Calculated properties

Crystal; Space group; Case; Method; Remark; Result
V_O near the interfaces of a HfO2/SiO2 bilayer on Si(110); -; 0.3 Å into the amorphous SiO2 from interface 2, the first interface of SiO2 with HfO2, at a site bonded to 1 Hf + 1 Si; r2SCAN; "one site in one model; one charge is only metastable; includes a wider rearrangement of the stack; not converged with the cell's size; the same calculation in HSE06 missed its lab check"; "thermodynamic charge-state transition energy (+2/+1) from the top of the silicon valence band 1.72 eV; thermodynamic charge-state transition energy (+2/0) from the top of the silicon valence band 0.91 eV"
isolated slab with 8 metal-atom layers built from bulk antipolar Pbca Hf0.5Zr0.5O2 in the (210) orientation; -; indexed on a 10.0 × 5.2 × 5.1 Å cell, Hf and Zr in alternate planes, with 3 H2O taken up on each face per 73 Å² cell; r2SCAN+rVV10; "not checked against measurements; sensitive to the arrangement of H"; "mean bond length in cation plane 1 from the higher-E_vac surface 2.098 angstrom; mean bond length in cation plane 2 from the higher-E_vac surface 2.139 angstrom; mean bond length in cation plane 3 from the higher-E_vac surface 2.138 angstrom; mean bond length in cation plane 4 from the higher-E_vac surface 2.141 angstrom; mean bond length in cation plane 5 from the higher-E_vac surface 2.142 angstrom; mean bond length in cation plane 6 from the higher-E_vac surface 2.138 angstrom"
monoclinic ZrO2; P21/c; C on O's site next to La on Zr's site, charge 0, spin 1/2, on the O site with 4 Zr at a mean 2.21 Å, about C1 symmetry, nucleus: Zr with 6 O at 2.03 to 2.22 Å and 1 C at 2.54 Å, 2.54 Å from the atom with the most spin; r2SCAN on HSE06 geometries; "the isotropic part lacks core polarization; in a test radical the isotropic part was over 25% off the all-electron value"; axial hyperfine parameter b of ⁹¹Zr (defined by A∥ = a + 2b) -11.9 MHz
4H polytype of SiC (P6₃mc) with beryllium substituted for 6.25% of its carbon atoms (3.0×10²¹ dopants per cm³); -; periodic array of neutral dopants, site beside 4 Si (quasi-cubic), at the undoped r2SCAN lattice, site symmetry 3m, no spin-orbit coupling; r2SCAN; "not checked against measurements; another form is close in energy, and other methods may prefer it; the valence band edge is ill-defined"; "calculated Be p in-gap level position (minority spin, mean) relative to the valence band maximum 0.61 eV; calculated minority-spin Be p in-gap band minimum relative to the VBM -0.12 eV; calculated maximum energy of the minority-spin Be p-derived gap states above the VBM 0.91 eV; filling of the minority-spin Be p level in the gap 100 %; share on Be of the minority-spin Be p level in the gap 28 %"
CHNH2 on the Al-terminated (110) surface of D0₂₃ ZrAl3; -; -; optB88-vdW//rev-vdW-DF2; the same calculation in rev-vdW-DF2 missed its lab check; E_f [CH4(g)/NH3(g)/H2(g) reference] 1.18 eV
first intermediate species in the splitting of the Zr–O linkage of Zr(OH)2F–OZr(OH)3 (a molecular cluster model of ZrO2) by H3PO4 attack in water; -; "3 further explicit waters, etchant at 1 mol/L, a path on which the metal first binds the new group; at this point: with the bond whole and a new group other than water on the metal"; B3LYP-D4/C-PCM; -; r(Zr–O_leaving) 1.973 angstrom
zinc oxide; P6_3mc; V_O at the c-screw threading dislocation along [0001], Burgers vector [0001], line along [0001], lowest core structure found, one defect per 10.4 Å of line; HSE06 on r2SCAN geometries; the same calculation in r2SCAN missed its lab check in Si; "binding energy to the dislocation in charge state +2 (positive = attractive) 2.64 eV; binding energy to the dislocation in charge state 0 (positive = attractive) 1.69 eV"
reaction Ru(hfac)2(CO)2(g) + 7/2 O2(g) → Ru(s) + 5 CF2O(g) + CO2(g) + 6 CO(g) + 2 HF(g); -; hfac: hexafluoroacetylacetonate; RPBE//rev-vdW-DF2; this method missed its lab check, putting depositions too far uphill; "electronic reaction energy ΔEr -9.96 eV; Gibbs free energy of reaction at 200 °C and 1 bar partial pressure of each gas -18.09 eV; Gibbs free energy of reaction at 300 °C and 1 bar partial pressure of each gas -19.65 eV; Gibbs free energy of reaction at 400 °C and 1 bar partial pressure of each gas -21.20 eV"